Calculated properties

crystal & space group & system & theory & remark & result \\
\hline
gaseous GeCl3(OH) & - & name: trichloro(hydroxy)germane & r2SCAN-D4//ωB97X-D3(BJ) & not checked against measurements & vertical ionization energy 11.13 eV; adiabatic ionization energy 10.95 eV; vertical electron affinity 0.35 eV; adiabatic electron affinity 1.82 eV; anion vertical detachment energy 3.47 eV \\
silicon carbide (SiC) & P6$_{3}$mc & (0001) cleavage through a layer of interstitial H, 4H polytype, 12.2 H per nm² or 1 per primitive cell of the plane, neutral cell, cut between atomic planes 1.89 Å apart, with Si outermost on one side and C on the other, with H in the crystal before cleaving & r2SCAN meta-GGA & the guests by themselves already part the crystal & Bader charge of H 0.03 e; shortest H-C distance 1.104 Å; magnetic moment of H 0.00 μB; expansion normal to the sheet 2.40 Å \\
MeSO3H adsorbed on amorphous SiO2 with 4.1 OH per nm² & - & coverage 0.69 per nm², intact & ωB97M-V//r2SCAN+rVV10 & the same calculation in r2SCAN+rVV10 missed its lab check; distant slab atoms move, so it may depend on the cell's size; one small patch, and a learned potential made the glass; the surface is metastable, as it has a lower form & adsorption energy (negative if bound) -1.24 eV \\
MoO$_{3}$* → MoO$_{2}$* + O* on Mo(111) & - & - & RPBE//rev-vdW-DF2 & - & activation barrier from the adsorbed reactant 0.93 eV; energy of the transition state relative to the gas-phase reactant -5.63 eV \\
Cu2Al3 & P-3m1 & interstitial Cu, in an open site, not as a dumbbell, lowest such form found & PBEsol + dilute-defect thermodynamics & not checked against measurements & effective (Arrhenius) formation energy at 300 °C (stoichiometric crystal) 0.35 eV; effective (Arrhenius) formation energy at 300 °C (0.2 at.% excess Al) 0.39 eV; effective (Arrhenius) formation energy at 300 °C (0.2 at.% excess Cu) 0.32 eV \\
amorphous InGaZnO4 of low density (5.24 g/cm³) & - & O atom (bonded to 1 In and 2 Zn; 3.53 Å from the defect) at interstitial H (charge +1; as a hydroxyl; nearest metals Zn at 2.7 Å, Zn at 2.7 Å, Zn at 2.7 Å, Zn at 3.5 Å and In at 3.8 Å) & HSE06 on r2SCAN geometries & such values missed their lab check; a learned potential made the glass & quadrupole coupling C_Q of ¹⁷O 5.23 MHz \\
La_Hf–V_O complex at the head-to-tail 90° (011) domain wall in orthorhombic Pca21 HfO$_{2}$ & - & a twin that exchanges b and c, by the operation (a,c,b), charge +1, defect at (0, 0, 0) and (0.25, -0.25, -0.25) of the non-polar parent's cell, 3-fold O site, one defect per 74 Å² of wall & PBEsol on r2SCAN+rVV10 geometries & not checked against measurements; the periodic cell distorts the wall's potential step; the wall slides freely from some places; uncorrected for its images' field, which can attract the wall & binding energy to the wall (positive if they attract) 0.638 eV \\
free-standing (100) film of 2 cation layers cut from body-centred tetragonal (P42/mnm) ZnO & - & Miller indices referred to a 5.5 × 5.5 × 3.3 Å cell, clean surface & HSE06 on r2SCAN+rVV10 geometries & this method missed its lab check; the k-mesh can miss a band edge & ionisation energy (from the bulk band edge, mean of both faces) 6.55 eV \\